Relaxed structures from a DFT study of Mo substituting for Si at the coincidence interface of C54 TiSi2(001) with Si-terminated 3C-SiC(111)

They can include metastable forms and reference structures, such as a clean host or a free molecule. Learned potentials proposed many of the starting structures, and made any amorphous part.

A slab (C28MoSi69Ti21), relaxed in r2SCAN with the first 23 atoms held:
119
Lattice="7.1153 4.1324 0 -7.1577 4.1324 0 0 0 36.32" pbc="T T F"
Si 2.013 2.316 14.02
Si -1.06 2.913 13.993
Si 0.956 5.28 13.977
Si -2.12 5.855 14.02
Si -0.066 8.226 14.012
Si -4.133 3.515 14.056
Si 4.022 4.667 14.057
C -3.802 5.279 14.547
C 0.277 1.771 14.618
C -0.731 4.649 14.614
C -2.76 2.281 14.693
C 5.426 3.492 14.686
C 2.333 4.121 14.692
C 1.263 7.054 14.693
Ti -1.344 1.059 16.422
Si 0.933 2.021 16.514
Si -1.376 4.418 16.481
Ti 0.907 5.341 16.52
Si -3.173 2.805 16.6
Si 2.775 3.618 16.587
Si -6.112 3.726 16.58
Si -1.448 6.82 16.588
Ti -3.806 5.271 16.728
Si 2.006 2.319 6.502
Si -1.057 2.916 6.504
Si -4.112 3.499 6.499
Si 4.035 4.677 6.501
Si 0.969 5.273 6.504
Si -2.089 5.854 6.5
Si -0.062 8.226 6.503
C 0.304 1.733 7.103
C -2.753 2.316 7.102
C 5.397 3.494 7.097
C 2.332 4.092 7.099
C -0.728 4.682 7.11
C -3.79 5.272 7.101
C 1.302 7.046 7.101
Si 0.304 1.729 9.001
Si -2.756 2.318 8.999
Si 5.394 3.498 8.995
Si 2.331 4.09 8.997
Si -0.733 4.682 9.002
Si -3.791 5.273 8.999
Si 1.302 7.044 9
C -1.395 1.134 9.616
C 3.696 2.912 9.617
C 0.629 3.503 9.614
C -2.432 4.092 9.619
C -5.487 4.682 9.621
C 2.664 5.857 9.62
C -0.396 6.454 9.614
Si -1.398 1.135 11.506
Si 3.695 2.909 11.511
Si 0.625 3.494 11.5
Si -2.439 4.093 11.511
Si -5.484 4.684 11.516
Si 2.671 5.859 11.511
Si -0.405 6.46 11.501
C 1.987 2.336 12.121
C -1.083 2.905 12.113
C -4.131 3.482 12.143
C 0.964 5.272 12.117
C -2.089 5.87 12.121
C -0.07 8.229 12.126
C 4.029 4.672 12.152
Ti -0.23 3.203 18.562
Si -0.167 0.467 18.715
Si -2.611 1.711 18.679
Ti -4.899 3.178 18.683
Ti 4.454 3.22 18.676
Si 2.185 4.675 18.694
Si -0.286 5.938 18.739
Si 2.101 1.779 18.83
Si -2.561 4.633 18.833
Si -0.259 1.814 20.807
Ti -2.598 3.165 20.848
Si -0.188 4.58 20.815
Ti 2.151 3.232 20.858
Si -4.969 4.566 20.866
Si 4.588 4.579 20.857
Si 2.088 5.95 20.857
Si -2.637 5.971 20.87
Ti -0.243 7.335 20.859
Ti 0.972 1.14 22.978
Si -1.37 2.542 22.976
Si 3.371 2.53 22.985
Si -3.815 3.869 22.981
Si 0.927 3.858 22.992
Si 5.694 3.866 22.98
Ti -1.416 5.259 22.979
Ti 3.338 5.268 22.975
Si 0.976 6.661 22.982
Ti -1.406 1.14 25.087
Si -3.739 2.528 25.106
Si 1.014 2.537 25.134
Si -6.189 3.864 25.099
Si -1.445 3.868 25.14
Si 3.29 3.87 25.105
Ti -3.81 5.267 25.107
Ti 0.955 5.264 25.099
Si -1.41 6.654 25.101
Si -0.155 0.524 27.179
Ti -4.953 3.238 27.241
Ti 4.54 3.222 27.22
Si 2.2 4.645 27.25
Si -0.293 5.909 27.236
Si -2.606 1.777 27.27
Ti -0.186 3.208 27.281
Si -2.573 4.607 27.278
Si 2.244 1.813 27.364
Mo -0.172 7.377 29.149
Si -0.196 1.654 29.365
Ti -2.578 3.095 29.405
Ti 1.993 3.329 29.418
Si 1.989 5.977 29.364
Si 4.678 4.511 29.485
Si -0.335 4.784 29.471
Ti -2.717 5.945 29.497
Si -5.029 4.637 29.573

A slab (C28MoSi69Ti21, net moment 1 μB), relaxed in r2SCAN with the first 23 atoms held:
119
Lattice="7.1153 4.1324 0 -7.1577 4.1324 0 0 0 36.32" pbc="T T F"
Si 2.013 2.316 14.02
Si -1.06 2.913 13.993
Si 0.956 5.28 13.977
Si -2.12 5.855 14.02
Si -0.066 8.226 14.012
Si -4.133 3.515 14.056
Si 4.022 4.667 14.057
C -3.802 5.279 14.547
C 0.277 1.771 14.618
C -0.731 4.649 14.614
C -2.76 2.281 14.693
C 5.426 3.492 14.686
C 2.333 4.121 14.692
C 1.263 7.054 14.693
Ti -1.344 1.059 16.422
Si 0.933 2.021 16.514
Si -1.376 4.418 16.481
Ti 0.907 5.341 16.52
Si -3.173 2.805 16.6
Si 2.775 3.618 16.587
Si -6.112 3.726 16.58
Si -1.448 6.82 16.588
Ti -3.806 5.271 16.728
Si 2.006 2.318 6.502
Si -1.057 2.916 6.504
Si -4.112 3.499 6.5
Si 4.035 4.677 6.502
Si 0.969 5.273 6.504
Si -2.089 5.854 6.5
Si -0.063 8.226 6.503
C 0.304 1.733 7.103
C -2.753 2.316 7.102
C 5.397 3.494 7.097
C 2.332 4.092 7.099
C -0.728 4.682 7.11
C -3.79 5.271 7.101
C 1.302 7.046 7.101
Si 0.304 1.729 9.001
Si -2.756 2.318 8.999
Si 5.394 3.498 8.995
Si 2.331 4.09 8.997
Si -0.733 4.682 9.002
Si -3.791 5.273 8.999
Si 1.302 7.044 9
C -1.395 1.134 9.616
C 3.695 2.912 9.617
C 0.629 3.503 9.614
C -2.433 4.091 9.619
C -5.487 4.682 9.621
C 2.664 5.857 9.62
C -0.396 6.454 9.614
Si -1.398 1.134 11.506
Si 3.695 2.909 11.511
Si 0.625 3.494 11.5
Si -2.439 4.093 11.512
Si -5.484 4.684 11.516
Si 2.671 5.859 11.511
Si -0.405 6.46 11.501
C 1.986 2.336 12.121
C -1.083 2.905 12.113
C -4.131 3.482 12.143
C 0.964 5.272 12.117
C -2.089 5.87 12.121
C -0.07 8.229 12.126
C 4.029 4.672 12.152
Ti -0.228 3.204 18.561
Si -0.168 0.465 18.718
Si -2.612 1.712 18.68
Ti -4.899 3.178 18.681
Ti 4.455 3.22 18.676
Si 2.186 4.68 18.694
Si -0.289 5.94 18.739
Si 2.102 1.778 18.828
Si -2.559 4.63 18.828
Si -0.252 1.816 20.804
Ti -2.605 3.168 20.848
Si -0.188 4.582 20.811
Ti 2.152 3.233 20.852
Si -4.972 4.568 20.866
Si 4.583 4.581 20.856
Si -2.634 5.968 20.864
Si 2.076 5.951 20.868
Ti -0.238 7.332 20.867
Ti 0.968 1.132 22.986
Si -1.365 2.537 22.951
Si 3.368 2.517 22.974
Si -3.825 3.888 22.984
Si 0.929 3.866 22.985
Si 5.692 3.855 22.973
Ti -1.408 5.26 22.973
Ti 3.337 5.27 22.978
Si 0.997 6.693 23.018
Ti -1.394 1.135 25.057
Si -3.739 2.539 25.115
Si 0.994 2.53 25.12
Si -1.423 3.836 25.096
Si 3.303 3.877 25.073
Ti -3.762 5.268 25.123
Ti 0.951 5.263 25.115
Si -1.373 6.678 25.129
Si -6.244 3.938 25.254
Si -2.632 1.732 27.172
Ti 4.345 3.002 27.206
Si -2.465 4.524 27.247
Si 2.151 4.547 27.221
Si 1.888 1.617 27.291
Ti -4.87 3.181 27.327
Ti -0.188 3.228 27.303
Si -0.211 6.016 27.263
Mo -0.48 0.353 27.535
Si -3.927 4.915 29.181
Ti -2.153 2.934 29.32
Si 2.666 5.713 29.266
Ti 2.457 3.197 29.366
Ti -1.624 5.965 29.379
Si 0.577 7.314 29.396
Si 4.882 4.376 29.523
Si 0.261 1.766 29.556
Si 0.17 4.163 29.816

A slab (C28MoSi69Ti21, net moment 1 μB), relaxed in r2SCAN with the first 23 atoms held:
119
Lattice="7.1153 4.1324 0 -7.1577 4.1324 0 0 0 36.32" pbc="T T F"
Si 2.013 2.316 14.02
Si -1.06 2.913 13.993
Si 0.956 5.28 13.977
Si -2.12 5.855 14.02
Si -0.066 8.226 14.012
Si -4.133 3.515 14.056
Si 4.022 4.667 14.057
C -3.802 5.279 14.547
C 0.277 1.771 14.618
C -0.731 4.649 14.614
C -2.76 2.281 14.693
C 5.426 3.492 14.686
C 2.333 4.121 14.692
C 1.263 7.054 14.693
Ti -1.344 1.059 16.422
Si 0.933 2.021 16.514
Si -1.376 4.418 16.481
Ti 0.907 5.341 16.52
Si -3.173 2.805 16.6
Si 2.775 3.618 16.587
Si -6.112 3.726 16.58
Si -1.448 6.82 16.588
Ti -3.806 5.271 16.728
Mo 0.292 1.721 4.913
Si 2.017 2.326 6.518
Si -1.059 2.894 6.485
Si -4.133 3.511 6.502
Si 4.072 4.698 6.483
Si 0.969 5.25 6.5
Si -2.083 5.859 6.51
Si -0.074 8.228 6.49
C -2.762 2.336 7.101
C 5.4 3.493 7.109
C 2.362 4.1 7.081
C -0.733 4.672 7.097
C -3.78 5.274 7.1
C 1.289 7.028 7.089
C 0.33 1.734 7.169
Si 0.305 1.728 9.005
Si -2.759 2.324 9
Si 5.394 3.498 9.003
Si 2.339 4.091 8.99
Si -0.734 4.68 8.998
Si -3.791 5.273 9.002
Si 1.298 7.038 8.996
C -1.398 1.137 9.62
C 3.695 2.911 9.618
C 0.632 3.505 9.61
C -2.432 4.093 9.62
C -5.487 4.676 9.621
C 2.663 5.857 9.616
C -0.397 6.451 9.614
Si -1.4 1.135 11.508
Si 3.693 2.909 11.512
Si 0.626 3.496 11.498
Si -2.438 4.093 11.512
Si -5.484 4.681 11.516
Si 2.671 5.858 11.51
Si -0.404 6.459 11.501
C 1.985 2.334 12.12
C -1.082 2.905 12.112
C -4.13 3.481 12.143
C 0.965 5.273 12.117
C -2.09 5.87 12.121
C -0.071 8.229 12.125
C 4.028 4.672 12.152
Ti -0.229 3.203 18.559
Si -0.167 0.466 18.718
Si -2.61 1.713 18.68
Ti -4.9 3.179 18.684
Ti 4.454 3.221 18.677
Si 2.186 4.677 18.695
Si -0.288 5.942 18.738
Si 2.099 1.776 18.828
Si -2.56 4.631 18.83
Si -0.261 1.815 20.806
Ti -2.598 3.168 20.849
Si -0.192 4.582 20.807
Ti 2.149 3.231 20.852
Si -4.968 4.565 20.864
Si 4.582 4.58 20.864
Si 2.084 5.948 20.863
Si -2.638 5.971 20.863
Ti -0.245 7.336 20.864
Ti 0.97 1.14 22.967
Si -1.368 2.533 22.985
Si 3.367 2.523 22.974
Si -3.817 3.866 22.985
Si 0.917 3.868 22.976
Si 5.687 3.872 22.99
Ti -1.416 5.257 22.964
Ti 3.333 5.269 22.988
Si 0.985 6.674 22.992
Ti -1.379 1.125 25.127
Si -3.752 2.53 25.128
Si 0.98 2.534 25.1
Si -6.209 3.876 25.134
Si -1.442 3.87 25.11
Si 3.315 3.874 25.093
Ti -3.799 5.267 25.107
Ti 0.943 5.268 25.107
Si -1.378 6.648 25.11
Si 2.042 1.776 27.224
Ti 4.466 3.147 27.201
Si 2.119 4.567 27.209
Si -2.578 1.766 27.25
Ti -4.92 3.236 27.304
Ti -0.238 3.224 27.268
Si -2.547 4.635 27.256
Si -0.209 6.04 27.254
Si -0.143 0.42 27.366
Si -4.104 4.998 29.215
Ti -2.446 3.125 29.348
Ti 2.27 3.206 29.347
Si 2.475 5.72 29.269
Ti -1.693 6.052 29.307
Si 4.728 4.601 29.402
Si -0.079 1.833 29.485
Si -0.011 4.21 29.749

A slab (C28MoSi69Ti21, net moment 7 μB), relaxed in r2SCAN with the first 23 atoms held:
119
Lattice="7.1153 4.1324 0 -7.1577 4.1324 0 0 0 36.32" pbc="T T F"
Si 2.013 2.316 14.02
Si -1.06 2.913 13.993
Si 0.956 5.28 13.977
Si -2.12 5.855 14.02
Si -0.066 8.226 14.012
Si -4.133 3.515 14.056
Si 4.022 4.667 14.057
C -3.802 5.279 14.547
C 0.277 1.771 14.618
C -0.731 4.649 14.614
C -2.76 2.281 14.693
C 5.426 3.492 14.686
C 2.333 4.121 14.692
C 1.263 7.054 14.693
Ti -1.344 1.059 16.422
Si 0.933 2.021 16.514
Si -1.376 4.418 16.481
Ti 0.907 5.341 16.52
Si -3.173 2.805 16.6
Si 2.775 3.618 16.587
Si -6.112 3.726 16.58
Si -1.448 6.82 16.588
Ti -3.806 5.271 16.728
Si 2.005 2.319 6.498
Si -1.055 2.909 6.499
Si -4.116 3.5 6.498
Si 4.033 4.681 6.497
Si 0.972 5.271 6.499
Si -2.091 5.861 6.495
Si -0.061 8.222 6.5
C 0.308 1.728 7.106
C -2.754 2.319 7.103
C 5.396 3.499 7.101
C 2.334 4.09 7.103
C -0.728 4.681 7.101
C -3.789 5.272 7.103
C 1.303 7.042 7.105
Si 0.305 1.727 9.002
Si -2.756 2.319 9
Si 5.393 3.5 8.996
Si 2.332 4.089 8.999
Si -0.733 4.682 8.997
Si -3.791 5.273 8.999
Si 1.302 7.042 9.002
C -1.395 1.135 9.617
C 3.696 2.912 9.618
C 0.629 3.503 9.613
C -2.432 4.092 9.618
C -5.486 4.681 9.623
C 2.664 5.856 9.621
C -0.397 6.454 9.614
Si -1.398 1.135 11.507
Si 3.695 2.909 11.511
Si 0.625 3.495 11.5
Si -2.438 4.093 11.511
Si -5.484 4.683 11.517
Si 2.671 5.859 11.512
Si -0.405 6.46 11.5
C 1.986 2.336 12.121
C -1.083 2.905 12.113
C -4.131 3.482 12.143
C 0.964 5.272 12.117
C -2.089 5.87 12.121
C -0.07 8.229 12.125
C 4.029 4.672 12.152
Ti -0.232 3.2 18.556
Si -0.17 0.463 18.715
Si -2.612 1.71 18.679
Ti -4.902 3.174 18.684
Ti 4.453 3.217 18.677
Si 2.182 4.669 18.694
Si -0.292 5.934 18.737
Si 2.098 1.775 18.828
Si -2.563 4.628 18.829
Si -0.267 1.813 20.799
Ti -2.607 3.165 20.847
Si -0.192 4.574 20.809
Ti 2.143 3.225 20.858
Si -4.977 4.561 20.863
Si 4.572 4.579 20.859
Si 2.081 5.94 20.863
Si -2.641 5.967 20.864
Ti -0.248 7.329 20.854
Ti 0.959 1.131 22.965
Si -1.367 2.542 22.967
Si 3.361 2.512 22.984
Si -3.833 3.868 22.988
Si 0.911 3.856 22.992
Si 5.676 3.854 22.961
Ti -1.421 5.245 22.966
Ti 3.327 5.265 22.986
Si 0.984 6.655 22.983
Ti -1.425 1.125 25.062
Si -3.774 2.523 25.139
Si 0.967 2.501 25.135
Si -6.225 3.88 25.121
Si -1.462 3.856 25.13
Si 3.284 3.867 25.087
Ti -3.803 5.257 25.138
Ti 0.939 5.262 25.131
Si -1.392 6.637 25.1
Si -0.308 0.368 27.186
Si -2.624 1.718 27.229
Ti 4.464 3.069 27.188
Si 2.122 1.812 27.267
Ti -5.003 3.236 27.339
Ti -0.228 3.176 27.315
Si -2.619 4.519 27.324
Si 2.165 4.608 27.255
Si -0.275 5.991 27.279
Mo 0.613 1.353 29.226
Si 5.316 4.436 29.233
Ti 2.676 3.273 29.339
Ti -2.233 2.894 29.4
Ti -1.642 5.66 29.414
Si 2.479 5.809 29.399
Si 0.477 7.089 29.371
Si -4.094 4.807 29.498
Si 0.153 3.772 29.899

A slab (C28MoSi69Ti21, net moment 8 μB), relaxed in r2SCAN with the first 23 atoms held:
119
Lattice="7.1153 4.1324 0 -7.1577 4.1324 0 0 0 36.32" pbc="T T F"
Si 2.013 2.316 14.02
Si -1.06 2.913 13.993
Si 0.956 5.28 13.977
Si -2.12 5.855 14.02
Si -0.066 8.226 14.012
Si -4.133 3.515 14.056
Si 4.022 4.667 14.057
C -3.802 5.279 14.547
C 0.277 1.771 14.618
C -0.731 4.649 14.614
C -2.76 2.281 14.693
C 5.426 3.492 14.686
C 2.333 4.121 14.692
C 1.263 7.054 14.693
Ti -1.344 1.059 16.422
Si 0.933 2.021 16.514
Si -1.376 4.418 16.481
Ti 0.907 5.341 16.52
Si -3.173 2.805 16.6
Si 2.775 3.618 16.587
Si -6.112 3.726 16.58
Si -1.448 6.82 16.588
Ti -3.806 5.271 16.728
Si 2.005 2.319 6.498
Si -1.055 2.909 6.499
Si -4.116 3.5 6.498
Si 4.033 4.681 6.497
Si 0.972 5.271 6.499
Si -2.091 5.861 6.495
Si -0.061 8.222 6.5
C 0.308 1.728 7.106
C -2.753 2.319 7.103
C 5.396 3.499 7.101
C 2.334 4.09 7.102
C -0.728 4.681 7.101
C -3.789 5.272 7.103
C 1.303 7.042 7.105
Si 0.305 1.727 9.002
Si -2.756 2.319 8.999
Si 5.394 3.5 8.996
Si 2.332 4.089 8.999
Si -0.733 4.682 8.997
Si -3.791 5.273 8.999
Si 1.302 7.042 9.002
C -1.395 1.135 9.617
C 3.696 2.912 9.618
C 0.629 3.503 9.613
C -2.432 4.092 9.618
C -5.486 4.681 9.623
C 2.665 5.856 9.621
C -0.397 6.454 9.614
Si -1.398 1.135 11.507
Si 3.695 2.909 11.511
Si 0.625 3.495 11.499
Si -2.438 4.093 11.511
Si -5.484 4.683 11.517
Si 2.671 5.859 11.512
Si -0.405 6.46 11.5
C 1.986 2.336 12.121
C -1.083 2.905 12.113
C -4.13 3.482 12.143
C 0.964 5.272 12.117
C -2.089 5.87 12.121
C -0.07 8.229 12.125
C 4.029 4.672 12.152
Ti -0.23 3.202 18.562
Si -0.168 0.467 18.715
Si -2.612 1.711 18.679
Ti -4.899 3.178 18.683
Ti 4.454 3.22 18.676
Si 2.184 4.675 18.695
Si -0.287 5.938 18.739
Si 2.1 1.779 18.83
Si -2.562 4.633 18.833
Si -0.26 1.813 20.807
Ti -2.599 3.165 20.848
Si -0.19 4.58 20.815
Ti 2.15 3.232 20.858
Si -4.971 4.565 20.866
Si 4.586 4.579 20.857
Si 2.087 5.949 20.857
Si -2.639 5.97 20.87
Ti -0.245 7.335 20.859
Ti 0.97 1.14 22.978
Si -1.371 2.542 22.977
Si 3.369 2.53 22.985
Si -3.817 3.869 22.982
Si 0.925 3.858 22.992
Si 5.693 3.865 22.98
Ti -1.418 5.259 22.98
Ti 3.336 5.268 22.975
Si 0.974 6.661 22.982
Ti -1.408 1.14 25.088
Si -3.742 2.528 25.106
Si 1.012 2.537 25.134
Si -6.192 3.864 25.1
Si -1.448 3.868 25.141
Si 3.288 3.87 25.105
Ti -3.812 5.267 25.107
Ti 0.952 5.264 25.1
Si -1.412 6.653 25.102
Si -0.158 0.524 27.18
Ti -4.957 3.237 27.241
Ti 4.537 3.222 27.221
Si 2.197 4.645 27.25
Si -0.296 5.908 27.236
Si -2.609 1.776 27.271
Ti -0.189 3.208 27.281
Si -2.576 4.607 27.278
Si 2.241 1.812 27.364
Mo -0.177 7.377 29.15
Si -0.2 1.654 29.365
Ti -2.583 3.094 29.406
Ti 1.989 3.328 29.418
Si 1.984 5.976 29.365
Si 4.673 4.511 29.486
Si -0.339 4.783 29.471
Ti -2.721 5.944 29.497
Si -5.034 4.637 29.573
